Formula, Case, Method, Remark, Result
"aqueous cleavage of the Si-H bond of Si-H at a corner of a ten-atom cage cut from silicon and capped with H, as on a (111) face (a cluster model of silicon) by OH⁻ with N(CH3)4⁺", "3 additional explicit water molecules, 1 M preassociated etchant, associative pathway", r2SCAN-D4/SMD//B3LYP-D4, this method missed its lab check; the change with temperature is unreliable, log10 of the per-bond transition state theory rate in s⁻¹ at 80 °C with 1 M preformed etchant complex 0.9
Ti–O bond cleavage in the titanium silicate cluster model Ti(OSiH3)2(OH)–OSiH3 by aqueous H2O2 with the reagent's O–O bond left intact, "microsolvated by 3 extra waters, 1 mol/L etchant, metal binds the entering ligand first", ωB97M-V/C-PCM//B3LYP-D4, "this method missed its lab check; the change with temperature is unreliable; the metal has fewer neighbors than in many solids, so may react far more easily than its film; the metal may hold too few waters; ωB97M-V's barriers on metals are below measured ones; forms with a further bridge, which can be much lower, were left out", log10 of the reaction rate per bond in 1/s from the Eyring equation at 80 °C with 1 M etchant 3.8